Calculated properties

Within ωB97M-V//r²SCAN+rVV10 with a CCSD(T) cluster correction, the etch step (*Ge)(*Si)(*SiH)SiF + HF(g) → (*Ge)(*SiH)SiF2 + *SiH (HF breaking the Si-Si back bond; Ge in place of one of the site's Si neighbours) on Si(100)-(2×1) passivated with one H per dimer atom (two per dimer) (1.18 nm² cell) (remark: not checked against measurements) is found to have an adsorption energy before reaction (negative if bound) of -0.34 eV and a reaction energy (from the separated reactants to the product) of -0.81 eV.
Within RPBE//r²SCAN+rVV10, the reaction O-Hf(OMe)3* + H → O-Hf(OMe)2* + MeOH (ligand's removal by a hydrogen atom; following O-H* + Hf(OMe)4 → O-Hf(OMe)3* + MeOH; the grafted Hf is bonded to one O and one OH of the surface) on OH-terminated α-cristobalite SiO<sub>2</sub>(101), 4.9 single SiOH/nm² (1.63 nm² cell) (remark: not checked against measurements) is found to have an adsorption energy before reaction (negative if bound) of 0.00 eV, a reaction energy (from the separated reactants to the separated products) of 0.44 eV, a reaction energy (from the separated reactants to the adsorbed products, before desorption) of 0.29 eV and a desorption energy of the gaseous product of 0.15 eV.